DFT results

| formula | symmetry | functional | remark | magnetization M [Bohr magnetons per atom] |
|---|---|---|---|---|
| ZnMnGeO4 | R-3 | HSE06 | - | 0.00 |
| Pt₆Cu₅ | P1, no. 1 | r2SCAN | - | 0.00 |
| Ca₂NiWO₆ | P2₁/c, no. 14 | r²SCAN+U | - | 0.00 |
| YSF | Cmcm, no. 63 | r2SCAN | - | 0.00 |
| CuCrP2Te6 | C2 | r²SCAN+rVV10 | the magnetic order is undecided | 0.00 |
| ScAsO3 | R3m | r2SCAN | - | 0.00 |
| ordered Ba₀.₄₃₇₅Sr₀.₅Ca₀.₀₆₂₅O₂ | P1, no. 1 | r²SCAN0 | - | 0.00 |
| Fe₄Co₃ | R3̄m, no. 166 | r2SCAN | - | 2.37 |
| Sc₂Ru₅AlSi₂ | P4/mbm, no. 127 | r2SCAN | - | 0.00 |
| CaMn₁₆Cr₇O₃₂ | P1, no. 1 | HSE06 | the magnetic order is undecided | 0.07 |
| 2H-TaTe₂ | - | r²SCAN+rVV10 | the magnetic order is undecided | 0.00 |
| Lu₈Y₇ScO₂₄ | P3̄m1, no. 164 | r²SCAN0 | - | 0.00 |